At the RPBE on r2SCAN geometries level, one impact of a neutral 25 eV Ar atom on a-SiO2, 2.1 –OSiMe3 + 2.1 –OH per nm² (straight down the normal, aimed 1.65 Å off the H atom sitting 1.5 Å above the top and 0.92 Å off the O atom sitting 1.2 Å below the top, slab at 0 K) (remark: not checked against measurements; one trajectory, not a mean; a learned potential made the glass) shows a lasting energy change of the relaxed slab holding the Ar and whatever left it, at rest, relative to the untouched slab and the free projectile of 2.92 eV. According to r2SCAN+rVV10 on r2SCAN geometries, one impact of a neutral 5 eV Cl atom on reconstructed clean β-Si3N4(0001) (at normal incidence, lateral offsets 1.78 Å from N (0.8 Å down from the top) and 0.46 Å from Si (1.9 Å down from the top), surface at 0 K) (remark: not checked against measurements; one trajectory, not a mean) has a lasting energy change of the relaxed slab holding the Cl and whatever left it, at rest, relative to the untouched slab and the free projectile of -3.42 eV.